Calculated properties

compound & case & theory & remark & position of the band's lowest-lying mode in the harmonic approximation [cm⁻¹] & harmonic frequency ω of the band's highest-frequency mode [cm⁻¹] \\
\hline
hydroxylated (101) face of α-cristobalite SiO₂ with 4.9 OH nm⁻² present as single silanols & band of the Hf-N stretch of N bonded to two C and Hf (mixed with the rock of CH3 bonded to N; symmetric N-C stretch of CH3 bonded to N; 2 modes per cell) at the reacting site after the step Zr-O-H* + Hf(NMe2)4 → Zr-O-Hf(NMe2)3* + HNMe2 (earlier: ZrCl4 binds at O-H and loses Cl as HCl, then H2O replaces the grafted group's Cl with OH, releasing HCl (three times)), simulation cell of 1.6 nm² & r2SCAN+rVV10 & such values missed their lab check in r2SCAN+rVV10; the product may have lower forms & 526 & 541 \\
β-Si3N4(0001) with 6.0 NH2 and 6.0 NH per nm² & band of the bend of CH bonded to two C and Ru (mixed with the C-C stretch of CH bonded to two C and Ru; the highest in wavenumber of 4 such; 2 modes per cell) at the reacting site after the step N-H* + RuCp2 → N-Ru(C5H5)* + CpH, 1.5 nm² cell & r2SCAN+rVV10 & such values missed their lab check in r2SCAN+rVV10; the product may have lower forms & 1417 & 1430 \\
hydrogen-terminated silicon (100)-(2×1) with one hydrogen atom at each end of every dimer & band of the symmetric C-H stretch of CH3 bonded to C (4 modes per cell) at the reacting site after the step Si-H* + Ir(acac)3 → Si-Ir(acac)2* + Hacac, simulation cell of 1.2 nm² & r2SCAN+rVV10 & the product may have lower forms & 3018 & 3029 \\
Ru(0001) with a (2×2) O adlayer at quarter-monolayer coverage in hcp hollows & band of the rock of CH3 bonded to N (mixed with the antisymmetric N-C stretch of CH3 bonded to N; the 2nd highest in wavenumber of 3 such; 2 modes per cell) at the reacting site after the step SiMe3(NMe2) → SiMe3* + NMe2*, simulation cell of 1.0 nm² & r2SCAN+rVV10 & such values missed their lab check in r2SCAN+rVV10; the product may have lower forms & 1123 & 1136 \\